Simulation summary

An aluminum-on-gallium substitution (12-fold site) in AgGa₆ [P4/mmm, #123] (1 out of 24) was studied in LDA, where its electronic DOS in a window of about ±0.4 eV centered on the Fermi energy equals 0.353 states/eV per atom.